## Lu2 O9 Zr3 (P-1)
DFT-r2SCAN results
net magnetic moment: 0.0 μB/atom

## AgO (Pm-3n), (211) surface
DFT-r2SCAN results
remark: perhaps lowered by a distortion
surface energy: 0.7 J/m2

## Al2 La2 O11 Sr3 (C2/c)
DFT-HSE06 results
frequency of the strongest Raman line in HSE06: 961 cm⁻¹
scattering efficiency of the strongest Raman line above 50 cm⁻¹ in HSE06: 58.7 10⁻⁹ per cm and steradian
scattering efficiency of all the Raman lines above 50 cm⁻¹, longitudinal ones aside, in HSE06: 213.1 10⁻⁹ per cm and steradian
share of the strongest Raman line in the spectrum's area, in HSE06: 28 %
highest vibration at Γ, without the longitudinal shift, in HSE06: 961 cm⁻¹

## Ca1 O6 Pt3 (Immm)
DFT-r2SCAN results
density: 10.57 g/cm³
energy above competing phases: 139 meV/atom
cohesive energy: 4.72 eV/atom

## tetragonal LiInO2
DFT-r2SCAN results
volume: 11 Å³/atom

## As1 Pt6 S11 (P2/m)
DFT-r2SCAN results
density: 7.73 g/cm³
energy above competing phases: 29 meV/atom
cohesive energy: 4.29 eV/atom
states at Fermi level: 0.03 per eV per atom

## ZnGa2GeP4 (I-42m), (102) surface
DFT-r2SCAN results
ionization energy: 5.5 eV

## Co3 Ni1 (P6_3/mmc), (20-21) surface
DFT-r2SCAN results
surface energy: 2.6 J/m2